Formula & Space group & System & Method & Remark & Result \\
\hline
BaHg & Pm3̄m & neutral vacancy on the Ba sublattice (V_{Ba}), cell size N_atoms = 32 & PBE & - & near-Fermi-level density of states (DOS, window half-width ≈ 0.4 eV) 0.849 states/eV per atom \\
TaMo₃S₈ & Pmm2 & - & optB86b-vdW & - & near-Fermi-level density of states (DOS, window half-width ≈ 0.4 eV) 0.226 states/eV per atom \\
hR6-CaSi₂ & - & substitutional Cd impurity at the Ca site (Cd_{Ca}), substituted fraction x = 1/8 & PBE+D3(BJ) & - & near-Fermi-level density of states (DOS, window half-width ≈ 0.4 eV) 0.208 states/eV per atom \\
RuNiAl₄ & R3̄m & substitutional Pd impurity at the Ru site (Pd_{Ru}), substituted fraction x = 1/4 & AM05 & - & near-Fermi-level density of states (DOS, window half-width ≈ 0.4 eV) 0.469 states/eV per atom \\
Hf₅ZrN₆ & P6̄m2 & - & PBEsol & - & near-Fermi-level density of states (DOS, window half-width ≈ 0.4 eV) 0.243 states/eV per atom; Voigt–Reuss–Hill shear modulus 173.2 GPa; Hill-averaged Young's modulus 431.3 GPa; c11 547.5 GPa; c12 155.4 GPa; c13 140.1 GPa \\
half-Heusler NiZnSb & - & substitutional Au impurity at the Ni site (Au_{Ni}), substituted fraction x = 1/8 & TPSS & - & near-Fermi-level density of states (DOS, window half-width ≈ 0.4 eV) 0.333 states/eV per atom \\
alpha-MoB2 & P6/mmm & O substituting for B, 1 in 16 & r2SCAN & - & near-Fermi-level density of states (DOS, window half-width ≈ 0.4 eV) 0.436 states/eV per atom \\
PaPt₃ & P6₃/mmc & - & r2SCAN & - & near-Fermi-level density of states (DOS, window half-width ≈ 0.4 eV) 0.514 states/eV per atom \\
NbW₂Si₆ & C2/m & - & PBE & - & near-Fermi-level density of states (DOS, window half-width ≈ 0.4 eV) 0.237 states/eV per atom \\
NbWS₂Se₂ & P6̄m2 & substitutional Br impurity at the Se site (Br_{Se}), 12.5% Br doping & PBE+D3(BJ) & doubtful & near-Fermi-level density of states (DOS, window half-width ≈ 0.4 eV) 0.297 states/eV per atom \\
Hf2TiC3 & P-3m1 & neutral Ti vacancy, 24-atom cell & r2SCAN & - & near-Fermi-level density of states (DOS, window half-width ≈ 0.4 eV) 0.266 states/eV per atom \\
Ti₂TaCo₃ & Cm & substitutional Nb impurity at the Ta site (Nb_{Ta}) (11-fold site), 16.7% Nb doping & r2SCAN+rVV10 & - & near-Fermi-level density of states (DOS, window half-width ≈ 0.4 eV) 0.888 states/eV per atom \\